When stannite Cu$_{2}$CdGeSe$_{4}$ is calculated with r²SCAN, the percentage lattice strain Δa/a at 1% volume dilatation is 0.30 and the Δc/c$_{0}$ in percent at a ΔV/V$_{0}$ of 1% is 0.40. We ran r²SCAN on Pr$_{2}$MgNi$_{2}$ (P4/mbm) and found that its percentage lattice strain Δa/a at 1% volume dilatation is 0.36 and its Δc/c$_{0}$ in percent at a ΔV/V$_{0}$ of 1% is 0.28. When Ba2CuF6 (Cmce) is calculated with r²SCAN, the percentage lattice strain Δa/a at 1% volume dilatation is 0.31, the per cent change in b-axis length for a unit-cell volume change of 1 per cent is 0.27 and the Δc/c$_{0}$ in percent at a ΔV/V$_{0}$ of 1% is 0.42. We ran r²SCAN on Cs$_{2}$NaAl$_{3}$F$_{12}$ (R-3m) and found that its percentage lattice strain Δa/a at 1% volume dilatation is 0.22 and its Δc/c$_{0}$ in percent at a ΔV/V$_{0}$ of 1% is 0.56. We ran r²SCAN on Rb$_{2}$HgF$_{4}$ (I4/mmm) and found that its percentage lattice strain Δa/a at 1% volume dilatation is 0.40 and its Δc/c$_{0}$ in percent at a ΔV/V$_{0}$ of 1% is 0.19. We ran r²SCAN on Cu$_{2}$HgSiS$_{4}$ (Pmn2$_{1}$) and found that its percentage lattice strain Δa/a at 1% volume dilatation is 0.33, its per cent change in b-axis length for a unit-cell volume change of 1 per cent is 0.39 and its Δc/c$_{0}$ in percent at a ΔV/V$_{0}$ of 1% is 0.27. We ran r2SCAN+rVV10 on SrPtSb (P-6m2) and found that its percentage lattice strain Δa/a at 1% volume dilatation is 0.13 and its Δc/c$_{0}$ in percent at a ΔV/V$_{0}$ of 1% is 0.74. When LuAu$_{2}$ (I4/mmm) is calculated with r²SCAN, the percentage lattice strain Δa/a at 1% volume dilatation is 0.39 and the Δc/c$_{0}$ in percent at a ΔV/V$_{0}$ of 1% is 0.22.